Calculated properties

When a Ta atom (bonded to 4 N, and to O of the surface) of intact adsorbed Ta(NtBu)(NMe2)3 on hydroxylated α-Al<sub>2</sub>O<sub>3</sub> (0001) facet with bridge-bonded OH at a surface concentration of 15.3/nm² (θ = 0.73 nm⁻²) is calculated with r2SCAN ΔSCF on r2SCAN+rVV10 geometries (remark: not checked against measurements; less sure for a transition metal in a compound), the core-level Ta 4f7/2 binding-energy shift (relative to Ta bonded to 4 N in gaseous Ta(NtBu)(NMe2)3) is -0.50 eV, the initial-state part of the Ta 4f7/2 shift (relative to Ta bonded to 4 N in gaseous Ta(NtBu)(NMe2)3) is 0.36 eV and the final-state (screening) part of the Ta 4f7/2 shift (relative to Ta bonded to 4 N in gaseous Ta(NtBu)(NMe2)3) is -0.86 eV.
When a P-on-Al substitution in wurtzite AlN (space group No. 186) (total spin moment of 0 μB in the +2 charge state and 1 μB in the +1 charge state) is calculated with r²SCAN (remark: one charge is never the lowest (negative U); from an extrapolated curve; such barriers missed their lab check, and real ones can be far lower), the classical electron capture barrier at charge +2 from the configuration coordinate diagram is 0.09 eV, the Marcus barrier for conduction-band electron capture by the +2 charge state is 0.11 eV and the non-radiative hole-capture barrier by Marcus theory, starting from charge state +1 is 0.76 eV.
We ran HSE06 on r2SCAN geometries on an O atom (bonded to 4 In at 2.13 to 2.40 Å) in non-crystalline In-Zn oxide of metal composition In:Zn = 2:1 (quenched, defect-free, sample ID 7) (remark: such values missed their lab check; a learned potential made the glass) and found that its nuclear quadrupole coupling constant C_Q of ¹⁷O is 2.21 MHz.
When the aqueous cleavage of the Si-O bond of Si(OSiH3)2(SiH3)-OSiH3 (a cluster model of silicon's native oxide) by H3PO4 (3 additional explicit H₂O, etchant at 1 mol L⁻¹, associative reaction path) is calculated with ωB97M-V/SMD//B3LYP-D4 (remark: this method missed its lab check; in ωB97M-V/SMD it lies below a neighboring minimum, so is no barrier from that side), the ΔG(TS2, Si–O cleavage + H transfer) vs. separated reactants at 25 °C is 71.6 kJ mol⁻¹.
We ran ωB97M-V//r2SCAN+rVV10 on the reaction In(NMe3)* + 3 F* → In vacancy + InF3(NMe3)(g) at a top In atom (originally bonded to 3 O and 3 F) on fluorinated bixbyite In<sub>2</sub>O<sub>3</sub>(111) with 3.4 F/nm² (1.78 nm² surface cell) (remark: not checked against measurements; a state may be metastable) and found that its E<sub>des</sub> of the etch product is 5.76 eV.
When the reaction Cu(cyclo[CCH2CH2CHCHCH2CH2CH])* → Cu* + cyclo[CCH2CH2CHCHCH2CH2CH]* on Al/Cu-terminated θ-CuAl2(101) is calculated with rev-vdW-DF2 (remark: this method missed its lab check; the saddle has no imaginary mode on a rigid slab; the saddle is mainly another motion than the bond's breaking), the activation barrier relative to the adsorbed reactant is 0.24 eV.
When the gas-phase dissociative electron attachment e⁻ + B(NH2)(NHtBu)2 → B(NHtBu)2 + NH2⁻ is calculated with ωB97M-V//ωB97X-D3(BJ) (remark: not checked against measurements), the thermochemical threshold at 0 K is 4.60 eV.
We ran binary-encounter-Bethe (BEB) theory on Hartree-Fock orbitals with an ωB97M-V threshold on gaseous SnCl(OH)3 (name: chlorotrihydroxotin) (remark: this method missed its lab check) and found that its peak electron-impact TICS is 10.9 Å².
We ran HSE on Mo on Ba's site in tetragonal BaTiO3 (space group P4mm) (with the pure elements as reservoirs) (remark: the perfect host is probably unstable at 0 K; a hybrid suits this metal reservoir poorly; not checked against measurements) and found that its defect formation enthalpy with the Fermi energy at midgap is 3.06 eV, its stable charge state q at midgap E<sub>F</sub> is 4 e, its formation energy at the VBM for charge state +4 is -3.63 eV, its formation energy at the VBM for charge state +3 is -1.85 eV, its formation energy at the VBM for charge state +2 is 0.22 eV and its formation energy at the VBM for charge state +1 is 2.85 eV.
When an O atom (bonded to 2 Ga and 1 Zn; 3.81 Å from the defect) at interstitial H (charge -1; as a hydroxyl; nearest metals Zn at 2.5 Å, Ga at 2.5 Å, Zn at 2.6 Å, Ga at 2.7 Å and Zn at 2.8 Å) in amorphous Ga-Zn oxide (Ga:Zn = 1:2) is calculated with LAK on r2SCAN geometries (remark: such values missed their lab check; a learned potential made the glass; it may ionize in a larger cell; metals trap two of the electrons, and in HSE06 such forms are almost never as stable as charge +1), the nuclear quadrupole coupling constant C_Q of ¹⁷O is 5.02 MHz.
When an O atom (neighbours Ga at 1.82 Å (which has 4 O), Zn at 1.93 Å (4 O), Ga at 1.93 Å (4 O); 2.91 Å from the defect) at an O vacancy (charge 0; the missing O was bonded to 2 In and 1 Ga; nearest metals Ga at 1.5 Å, In at 1.7 Å, In at 2.2 Å, Ga at 3.3 Å and Ga at 3.5 Å) in amorphous mixed oxide of indium, gallium and zinc in the atomic proportions 1:1:2 is calculated with r2SCAN ΔSCF (remark: not checked against measurements; a learned potential made the glass), the O 1s core-level binding energy shift relative to the O average in the defect-free film is 0.19 eV.
We ran r²SCAN on Gd-substituted polar orthorhombic HfO<sub>2</sub> with Gd on 6.25% of cation sites and 1.56% of the O sites vacant to compensate it (coherent with the (111) plane of the polar phase at -1% biaxial strain, in its own most stable orientation, one SQS supercell (Hf<sub>30</sub>Gd<sub>2</sub>O<sub>63</sub>)) (remark: not checked against measurements; 4f levels left out) and found that its calculated energy band gap (counting any defect levels) is 3.86 eV.
When Ta(CH2)(CH3) adsorbed on N-terminated ε-TaN(10-11) is calculated with rev-vdW-DF2 (remark: this method missed its lab check; some starts fell apart, so it may be short-lived), the formation energy relative to Ta(s), CH<sub>4</sub>(g) and H<sub>2</sub>(g) is 0.65 eV.
When diffusion of the pair of substitutional Sb and a vacancy on Si sites along the (101) twin boundary in MnP-type NiSi is calculated with RPBE (remark: not checked against measurements), the ΔE<sub>m</sub> ([010]) is 1.26 eV, the ΔE<sub>m</sub> ([-101]) is 1.35 eV, the lowest activation energy for migration along the boundary minus that in the bulk is -0.11 eV and the migration barrier in the easiest direction minus the bulk's, plus the segregation energy is -0.47 eV.
When the W(111)/w-Al<sub>0.86</sub>B<sub>0.14</sub>N(0001)/W(111) capacitor in short circuit (8 cation planes thick, ordered alloy with zigzag chains of the rarer cation, bcc W strained to fit the film, abrupt single-domain model, at the interface that the polarization points away from) is calculated with r2SCAN+rVV10 (remark: not checked against measurements), the areal density of Al(film)–W(electrode) contacts is 16.1 per nm², the minimum d(Al–W) across the interface (film Al, electrode W) is 2.85 Å and the average Al(film)–W(electrode) contact distance is 2.98 Å.
When aqueous-phase scission of the tin–oxygen bond in Sn(OH)-OSnOH (a molecular model for SnO) by the F⁻ ion (3 additional explicit water molecules, 1 M etchant, pathway in which the metal first binds the incoming group) is calculated with PBE0-D3(BJ)/SMD//B3LYP-D4 (remark: this method missed its lab check; the metal has fewer neighbors than in many solids, so may react far more easily than its film; the metal may hold too few waters; ωB97M-V's barriers on metals are below measured ones; forms with a further bridge, which can be much lower, were left out), the Gibbs free energy of activation ΔG‡ at 25 °C for the greatest climb from the reactants or any previously reached minimum is 27.5 kJ mol⁻¹ and the log10(k<sub>Eyring</sub>/s⁻¹) per bond at 25 °C with 1 mol/L etchant is 8.0.
When O vacancy in amorphous In–Sn–O with a cation ratio In:Sn of 5:1 is calculated with DD-PBE0 (remark: a learned potential made the glass; not checked against measurements), the standard deviation among sites of the lowest single-hop migration barrier of the vacancy, charge state +2 is 0.41 eV.
When N_O defect near the interface between amorphous HfO<sub>2</sub> and the amorphous InGaZn<sub>4</sub>O<sub>7</sub> beneath it (1.9 Å into the amorphous InGaZn4O7 from interface 2, at a site bonded to 1 Ga + 1 In + 2 Zn, Fermi level at the VBM of amorphous InGaZn4O7, against N2 molecules and O2 molecules) is calculated with HISS (remark: one site in one model; includes a wider rearrangement of the stack; not converged with the cell's size; not checked against measurements), the E<sub>f</sub> (q = +3) is -2.50 eV, the E<sub>f</sub> (q = +2) is 1.13 eV, the E<sub>f</sub> (q = +1) is 3.09 eV, the E<sub>f</sub> (q = 0) is 4.50 eV and the E<sub>f</sub> (q = -1) is 6.57 eV.
When an Au-on-Ga substitution in zinc blende GaP (space group No. 216) (charge +1, spin 3/2, about Td symmetry, nucleus: Ga with 4 P at 2.36 Å, 9.44 Å from the atom with the most spin, mean of 4 alike) is calculated with HSE (remark: the ground state is unsure; the isotropic part lacks core polarization), the Fermi contact term for ⁶⁹Ga is -1.16 MHz and the anisotropic part (A∥ − a<sub>iso</sub>)/2 of the ⁶⁹Ga hyperfine interaction is 0.02 MHz.
We ran r²SCAN on one W interstitial in hydrogenated amorphous silicon carbide, a-SiC:H, at 42% H (charge state +2, ground-state site in each structural model, averaged over models) (remark: the glass is a bond-switching model) and found that its total spin magnetic moment is 0.0 μB.
When N on O's site next to Y on Zr's site in HfZrO4 (space group Pc) (polar orthorhombic phase, Hf and Zr in alternate (001) planes, charge +1, at a 3-fold site of O, C1 symmetry) is calculated with PBEsol at r2SCAN's lattice, the N–O bond length at the defect is 1.368 Å.
When an ordered monolayer of the thiol C6HF5S (R-SH → RS* + ½ H2, R = pentafluorophenyl) on bare Cu(100) substrate (molecules packed at 3.94 per nm², 2 to a cell) is calculated with r2SCAN+rVV10 on rev-vdW-DF2 geometries (remark: not checked against measurements), the Φ<sub>bare</sub> is 4.69 eV.
When a Zr-on-Y substitution in bixbyite O<sub>3</sub>Y<sub>2</sub> (Y site (6 × O, 2.25–2.33 Å), q = -1) is calculated with r²SCAN (remark: such values missed their lab check, which had only other elements), the initial-state Y 3d core-level shift (CLS, binding-energy scale) from the perfect lattice for one atom in the shell 3.5 Å from the defect center, ranked 3rd of the shell's 3 site classes by decreasing value is -0.44 eV, the Y 3d BE shift vs. defect-free bulk in the initial-state approximation (single atom 3.5 Å from the defect centre, 2nd highest in value of 3 environments at this distance) is -0.28 eV, the initial-state ΔE<sub>B</sub>(Y 3d) w.r.t. perfect crystal (mean of 3 atoms at r = 3.5 Å from defect center, highest-valued of 3 site types at this r) is -0.17 eV, the Y 3d core-electron binding energy shift ΔCEBE referenced to defect-free bulk (initial-state model, mean of 2 atoms at a distance of 3.6 Å from the defect centre) is -0.37 eV, the initial-state chemical shift of the yttrium 3d binding energy for one atom 3.7 Å from the centre of the defect, referenced to the perfect lattice is -0.20 eV and the initial-state chemical shift of the yttrium 3d binding energy for one atom 3.8 Å from the centre of the defect, referenced to the perfect lattice is -0.18 eV.
When oxygen vacancy near the a-ZrO<sub>2</sub>/a-Al<sub>2</sub>O<sub>3</sub> interface (5.2 Å from interface 1 in a-Al<sub>2</sub>O<sub>3</sub>, coordinated by 3 Al) is calculated with HSE (remark: one site in one model; a nearby site is lower; a lower state of another sort isn't counted; a lower structure may be missing; this method missed its lab check), the thermodynamic transition level ε(+2/0) relative to the valence band maximum of amorphous ZrO<sub>2</sub> is 2.58 eV, the E<sub>CBM</sub>(a-ZrO<sub>2</sub>) − ε(+2/0) is 2.48 eV, the thermodynamic transition level ε(+2/0) relative to the valence band maximum of amorphous Al<sub>2</sub>O<sub>3</sub> is 2.45 eV and the E<sub>CBM</sub>(a-Al<sub>2</sub>O<sub>3</sub>) − ε(+2/0) is 2.98 eV.
We ran r2SCAN with HSE06 band edges on interstitial Cr in Al7BN8 (space group Cm) (an ordered alloy, in the growth that favours it most, with chemical potentials relative to the elements of 0 eV for Cr) (remark: a lower state may be missing; not checked against measurements) and found that its formation energy at the VBM for charge state +2 is -0.92 eV, its formation energy at the VBM for charge state +1 is 0.84 eV, its formation energy at the VBM for charge state 0 is 3.91 eV, its formation energy at the VBM for charge state -1 is 7.41 eV, its formation energy at the VBM for charge state -2 is 11.91 eV and its formation energy at the VBM for charge state -3 is 16.44 eV.
When Mg_4 on clean C54 TiSi<sub>2</sub>(001) (unreacted with the surface) is calculated with GGA-PBEsol (remark: the same calculation in r2SCAN+rVV10 missed its lab check; rests on an intact structure that is metastable against reacting with the surface; the thin slab distorts; the surface is metastable, as it has a lower form), the ΔE(upright or heaped − flat-lying) is 1.01 eV.
We ran harmonic transition-state theory on optB88-vdW//rev-vdW-DF2 on the elementary step CHCHCCHCHCHCO* + * → CHCHCCHCHCHC* + O* on Rh(100) (remark: the same calculation in rev-vdW-DF2 missed its lab check on barriers) and found that its log10 of the forward rate constant in s⁻¹ at 200 °C is -2.3, its log10 of the forward rate constant in s⁻¹ at 300 °C is 0.3, its log10 of the forward rate constant in s⁻¹ at 400 °C is 2.2 and its log10 of the reverse reaction rate per site in s⁻¹ at unit coverages and 300 °C is 2.1.
When Si substituting for Ni at the coincidence interface of Si-terminated NiSi2(111) with N-terminated TiN(111) (one antisite atom per 0.88 nm², 7:12 coincidence of surface cells, 10.9° rotation, TiN strained by -2.8% and -2.8%) is calculated with GGA-PBEsol (remark: not checked against measurements; an idealized interface, with no sites tried inside the TiN), the energy of the solute at its most stable segregation site minus that on a substitutional site in bulk NiSi<sub>2</sub> is -1.52 eV.
We ran r2SCAN+rVV10 on a single W adatom on one layer of pseudomorphic Cu on Ir(111) (remark: the added element's arrangement is assumed) and found that its distance to the closest Cu atom at the transition state for the easiest surface hop is 2.39 Å, its height above the topmost atom of the clean surface at the saddle point of the lowest-barrier hop is 1.72 Å, its Bader charge at the transition state of the lowest-barrier hop is 0.30 e and its abs(μ<sub>spin</sub>) on the adatom (Hirshfeld, easiest-hop saddle) is 3.16 μB.
When W on the Al site at the Σ11 (113)[1-10] symmetric tilt grain boundary in L1_2 Al<sub>3</sub>Sc (solute coverage of one atom per 1.11 nm²) is calculated with RPBE (remark: not checked against measurements), the energy of the solute at its most stable segregation site minus that on a substitutional site in bulk Al<sub>3</sub>Sc is -0.05 eV.
We ran r2SCAN+rVV10 on the band of the O-H stretch of hydrogen-bonded OH bonded to two Hf (the 2nd highest in wavenumber of 3 such; one mode per cell) at the reacting site after the step O-H* + TiCl4 → O-TiCl3* + HCl on hydroxylated m-HfO<sub>2</sub>(-111) with 2.3 terminal and 2.3 bridging OH groups per nm² (cell area 1.3 nm²) (remark: such values missed their lab check in r2SCAN+rVV10; the product may have lower forms) and found that its harmonic wavenumber is 3253 1/cm and its ν̃_harm with H replaced by ²H is 2371 1/cm.
We ran RPBE on r2SCAN geometries on Mg migration by the interstitial mechanism in Nb2N (space group P-31m) (remark: not checked against measurements) and found that its activation energy for migration within the (001) plane is 1.28 eV, its 3D migration barrier is 1.44 eV and its solution energy at the highest saddle point, relative to bulk Mg is 7.85 eV.